Calculated properties

In2AlN2As (space group Pm) (+0.8% biaxial strain in the (010) plane) was studied in MACE-MPA-0 (machine-learned potential), where its strain energy equals 1.019 meV per atom and its ⟨σ∥⟩ (tension positive) equals 1.174 GPa.

ZrTi2N3 (space group No. 10) (-1.2% uniaxial deformation along [010]) was studied in PET-OMAD-S (machine-learned potential), where its strain energy equals 1.423 meV per atom and its axial stress under uniaxial loading (tensile positive) equals -3.834 GPa.

MgCrO4 (space group No. 63) (+2% uniaxial deformation along [001]) was studied in PET-OMAD-S (machine-learned potential), where its strain energy equals 1.204 meV per atom and its axial stress under uniaxial loading (tensile positive) equals 1.559 GPa.

Within PBE, Al5P3As2 (space group No. 160) (+1% uniaxial deformation along [0001]) is found to have a strain energy of 0.927 meV per atom and an axial stress under uniaxial loading (tensile positive) of 1.358 GPa.

Within PBE, SiSn (space group No. 186) (biaxially strained by +1% in the (0001) plane, cell otherwise fixed) is found to have a strain energy of 2.378 meV per atom.

Within PET-MAD-S 1.6 (machine-learned potential), Ge5Si3 (space group Cm) (+3% uniaxial strain along [100]) is found to have a strain energy of 7.483 meV per atom and an axial stress under uniaxial loading (tensile positive) of 3.717 GPa.

Ga2PAs (space group No. 8) ((100) plane strained biaxially by -3%) was studied in MACE-MPA-0 (machine-learned potential), where its strain energy equals 19.45 meV per atom and its ⟨σ∥⟩ (tension positive) equals -4.744 GPa.

Cu2OSe (space group No. 115) ([100]–[001] shear strain: +4.5%) was studied in MACE-MPA-0 (machine-learned potential), where its strain energy equals 0.331 meV per atom and its shearing stress equals 0.152 GPa.